The (10-10) surface of UHg2 in P6/mmm (8.8 Å film) was studied in MS-B86bl (remark: doubtful: it includes the strain energy of another functional's geometry), where its surface energy equals 1.0 J m-2.
Within rMS-RPBEl, a (001)-oriented TaSn surface in P2_13 (thickness t = 10.8 Å) (remark: doubtful: it includes the strain energy of another functional's geometry) is found to have a surface energy of 1.4 J m-2.